Simulation summary

With a mean-field microkinetic model on optB88-vdW//rev-vdW-DF2 (worse than guessing on published processes), we obtain for Rh(111) surface under thermal ALD of Rh with [RhCl(CO)2]2, NH3 and H2 supplied in turn (doses: 10 Pa for 2 s then 100 Pa for 10 s then 100 Pa for 10 s, with 5 s purges) (remark: this model missed its lab check; the model has no sink for the precursor's carbon, so any that stays limits growth; no sign that the precursor is stable) a highest temperature of the ALD window, scanned from 50 to 400 °C of 275 °C. Calculations on thermal ALD of Ru on Ru(10-15) from RuCp2, then O3, then H2 (doses: 10 Pa for 2 s then 100 Pa for 10 s then 100 Pa for 10 s, with 5 s purges) with a mean-field microkinetic model on RPBE//rev-vdW-DF2 (worse than guessing on published processes) (remark: this model missed its lab check; every site acts as a step edge in the model; the precursor already loosens a ligand as it lands; the model has no sink for the precursor's carbon, so any that stays limits growth; no sign that the precursor is stable) yield a highest temperature of the ALD window, scanned from 50 to 400 °C of 225 °C. With a mean-field microkinetic model on r²SCAN+rVV10//rev-vdW-DF2 (worse than guessing on published processes), we obtain for three-step thermal Ir ALD (Ir(acac)3 → O3 → H2) on Ir(111) (doses: 10 Pa for 2 s then 100 Pa for 10 s then 100 Pa for 10 s, with 5 s purges, acac: acetylacetonate) (remark: this model missed its lab check; the model has no sink for the precursor's carbon, so any that stays limits growth; no sign that the precursor is stable) a highest temperature of the ALD window, scanned from 50 to 400 °C of 400 °C. With a mean-field microkinetic model on RPBE//rev-vdW-DF2 (worse than guessing on published processes), we obtain for the thermal ALD recipe for Mo on Mo(110) that pulses MoCp(CO)2(NO), O2 and NH3 in that order (doses: 10 Pa for 2 s then 100 Pa for 10 s then 100 Pa for 10 s, with 5 s purges) (remark: this model missed its lab check; the model has no sink for the precursor's carbon, so any that stays limits growth; no sign that the precursor is stable; saturation is unsure, as dense layers rebuild the surface; near this end, the cycles swing, perhaps falsely, and their mean is taken) a highest temperature of the ALD window, scanned from 50 to 400 °C of 375 °C.